{"compound": "ordered HfGe0.5Si0.5O4", "space_group": "C2", "method": "SCAN", "calculated E_g [eV]": 5.12}
{"compound": "W2Mo", "space_group": "P-3m1", "system": "+0.75% biaxial strain in the (0001) plane", "method": "WC", "calculated E_g [eV]": 0.00}